First-principles data

isolated neutral Al–Tl atom pair, lowest state found, impact parameter b = 0, vs. Ecm by scalar-relativistic CCSD(T) (remark: not checked against measurements; lacks spin-orbit coupling, which matters here) -> distance of closest approach (at 1 eV) 2.027 Å, distance of closest approach (at 3 eV) 1.874 Å, distance of closest approach (at 10 eV) 1.624 Å, distance of closest approach (at 30 eV) 1.354 Å, distance of closest approach (at 100 eV) 1.066 Å
isolated neutral Cs–Au atom pair, lowest state found, impact parameter b = 0, vs. Ecm by scalar-relativistic Hartree-Fock (remark: not checked against measurements) -> distance of closest approach (at 1000 eV) 0.783 Å, distance of closest approach (at 3000 eV) 0.574 Å
isolated neutral Zn–Hg atom pair, lowest state found, impact parameter b = 0, vs. Ecm by scalar-relativistic CCSD(T) (remark: not checked against measurements) -> distance of closest approach (at 1 eV) 2.275 Å, distance of closest approach (at 3 eV) 1.995 Å, distance of closest approach (at 10 eV) 1.698 Å, distance of closest approach (at 30 eV) 1.436 Å, distance of closest approach (at 100 eV) 1.158 Å, distance of closest approach (at 300 eV) 0.910 Å
isolated neutral Mo–Cd atom pair, lowest state found, impact parameter b = 0, vs. Ecm by scalar-relativistic CCSD(T) (remark: not checked against measurements) -> distance of closest approach (at 1 eV) 2.306 Å, distance of closest approach (at 3 eV) 2.093 Å, distance of closest approach (at 10 eV) 1.802 Å, distance of closest approach (at 30 eV) 1.506 Å, distance of closest approach (at 100 eV) 1.186 Å, distance of closest approach (at 300 eV) 0.931 Å
an isolated pair of neutral O and Rb atoms, lowest electronic state found, head-on collision, by centre-of-mass energy by scalar-relativistic CCSD(T) (remark: not checked against measurements) -> distance of closest approach (at 1000 eV) 0.4241 Å, distance of closest approach (at 3000 eV) 0.2747 Å
an isolated pair of neutral Fe and Hg atoms, lowest electronic state found, head-on collision, by centre-of-mass energy by scalar-relativistic LDA (remark: not checked against measurements) -> distance of closest approach (at 1 eV) 2.031 Å, distance of closest approach (at 3 eV) 1.882 Å, distance of closest approach (at 10 eV) 1.652 Å, distance of closest approach (at 30 eV) 1.402 Å, distance of closest approach (at 100 eV) 1.119 Å, distance of closest approach (at 300 eV) 0.877 Å
isolated neutral Pd–Tl atom pair, lowest state found, impact parameter b = 0, vs. Ecm by scalar-relativistic LDA (remark: not checked against measurements; lacks spin-orbit coupling, which matters here) -> distance of closest approach (at 1 eV) 1.947 Å, distance of closest approach (at 3 eV) 1.875 Å, distance of closest approach (at 10 eV) 1.721 Å, distance of closest approach (at 30 eV) 1.520 Å, distance of closest approach (at 100 eV) 1.256 Å, distance of closest approach (at 300 eV) 1.003 Å
isolated neutral Te–Xe atom pair, lowest state found, impact parameter b = 0, vs. Ecm by scalar-relativistic ωB97M-V (remark: not checked against measurements) -> distance of closest approach (at 1 eV) 2.603 Å, distance of closest approach (at 3 eV) 2.267 Å, distance of closest approach (at 10 eV) 1.957 Å, distance of closest approach (at 30 eV) 1.662 Å, distance of closest approach (at 100 eV) 1.320 Å, distance of closest approach (at 300 eV) 1.028 Å
isolated neutral Te–Ir atom pair, lowest state found, impact parameter b = 0, vs. Ecm by scalar-relativistic LDA (remark: not checked against measurements; lacks spin-orbit coupling, which matters here) -> distance of closest approach (at 1 eV) 1.834 Å, distance of closest approach (at 3 eV) 1.784 Å, distance of closest approach (at 10 eV) 1.668 Å, distance of closest approach (at 30 eV) 1.497 Å, distance of closest approach (at 100 eV) 1.254 Å
isolated neutral He–Ca atom pair, lowest state found, impact parameter b = 0, vs. Ecm by scalar-relativistic Hartree-Fock (remark: not checked against measurements) -> distance of closest approach (at 1000 eV) 0.2025 Å, distance of closest approach (at 3000 eV) 0.1027 Å
isolated neutral Cl–La atom pair, lowest state found, impact parameter b = 0, vs. Ecm by scalar-relativistic r²SCAN (remark: not checked against measurements; r2SCAN's free La atom has a configuration that isn't the lowest in CCSD(T)) -> distance of closest approach (at 1 eV) 1.856 Å, distance of closest approach (at 3 eV) 1.792 Å, distance of closest approach (at 10 eV) 1.640 Å, distance of closest approach (at 30 eV) 1.422 Å, distance of closest approach (at 100 eV) 1.132 Å
an isolated pair of neutral F and Zr atoms, lowest electronic state found, head-on collision, by centre-of-mass energy by scalar-relativistic LDA (remark: not checked against measurements) -> distance of closest approach (at 1000 eV) 0.4484 Å, distance of closest approach (at 3000 eV) 0.2934 Å
isolated neutral Be–Ge atom pair, lowest state found, impact parameter b = 0, vs. Ecm by scalar-relativistic r²SCAN (remark: not checked against measurements) -> distance of closest approach (at 1 eV) 1.598 Å, distance of closest approach (at 3 eV) 1.486 Å, distance of closest approach (at 10 eV) 1.254 Å, distance of closest approach (at 30 eV) 0.974 Å, distance of closest approach (at 100 eV) 0.698 Å, distance of closest approach (at 300 eV) 0.4982 Å
an isolated pair of neutral B and Re atoms, lowest electronic state found, head-on collision, by centre-of-mass energy by scalar-relativistic MP2 (remark: not checked against measurements) -> distance of closest approach (at 1000 eV) 0.4167 Å, distance of closest approach (at 3000 eV) 0.2723 Å
isolated neutral He–Os atom pair, lowest state found, impact parameter b = 0, vs. Ecm by scalar-relativistic CCSD(T) (remark: not checked against measurements) -> distance of closest approach (at 300 eV) 0.4733 Å, distance of closest approach (at 1000 eV) 0.300 Å, distance of closest approach (at 3000 eV) 0.1841 Å
an isolated pair of neutral Cu and Bi atoms, lowest electronic state found, head-on collision, by centre-of-mass energy by scalar-relativistic r²SCAN (remark: not checked against measurements) -> distance of closest approach (at 300 eV) 0.915 Å, distance of closest approach (at 1000 eV) 0.675 Å, distance of closest approach (at 3000 eV) 0.4973 Å
isolated neutral Br–Ru atom pair, lowest state found, impact parameter b = 0, vs. Ecm by scalar-relativistic PBE0 (remark: not checked against measurements) -> distance of closest approach (at 1000 eV) 0.639 Å, distance of closest approach (at 3000 eV) 0.4606 Å
an isolated pair of neutral Fe and Sb atoms, lowest electronic state found, head-on collision, by centre-of-mass energy by scalar-relativistic Hartree-Fock (remark: not checked against measurements) -> distance of closest approach (at 3 eV) 2.029 Å, distance of closest approach (at 10 eV) 1.719 Å, distance of closest approach (at 30 eV) 1.427 Å, distance of closest approach (at 100 eV) 1.127 Å, distance of closest approach (at 300 eV) 0.866 Å, distance of closest approach (at 1000 eV) 0.618 Å
isolated neutral Pd–Lu atom pair, lowest state found, impact parameter b = 0, vs. Ecm by scalar-relativistic Hartree-Fock (remark: not checked against measurements) -> distance of closest approach (at 1000 eV) 0.714 Å, distance of closest approach (at 3000 eV) 0.527 Å
an isolated pair of neutral Rh and Cd atoms, lowest electronic state found, head-on collision, by centre-of-mass energy by scalar-relativistic r²SCAN (remark: not checked against measurements) -> distance of closest approach (at 1000 eV) 0.702 Å, distance of closest approach (at 3000 eV) 0.505 Å
an isolated pair of neutral P and Lu atoms, lowest electronic state found, head-on collision, by centre-of-mass energy by scalar-relativistic PBE0 (remark: not checked against measurements) -> distance of closest approach (at 1 eV) 1.803 Å, distance of closest approach (at 3 eV) 1.721 Å, distance of closest approach (at 10 eV) 1.545 Å, distance of closest approach (at 30 eV) 1.306 Å, distance of closest approach (at 100 eV) 1.039 Å, distance of closest approach (at 300 eV) 0.798 Å
an isolated pair of neutral N and Pt atoms, lowest electronic state found, head-on collision, by centre-of-mass energy by scalar-relativistic r²SCAN (remark: not checked against measurements; lacks spin-orbit coupling, which matters here) -> distance of closest approach (at 1 eV) 1.345 Å, distance of closest approach (at 3 eV) 1.304 Å, distance of closest approach (at 10 eV) 1.206 Å, distance of closest approach (at 30 eV) 1.061 Å, distance of closest approach (at 100 eV) 0.860 Å
an isolated pair of neutral In and La atoms, lowest electronic state found, head-on collision, by centre-of-mass energy by scalar-relativistic ωB97M-V (remark: not checked against measurements) -> distance of closest approach (at 1000 eV) 0.736 Å, distance of closest approach (at 3000 eV) 0.532 Å
isolated neutral F–Tc atom pair, lowest state found, impact parameter b = 0, vs. Ecm by scalar-relativistic PBE0 (remark: not checked against measurements) -> distance of closest approach (at 1000 eV) 0.4579 Å, distance of closest approach (at 3000 eV) 0.2994 Å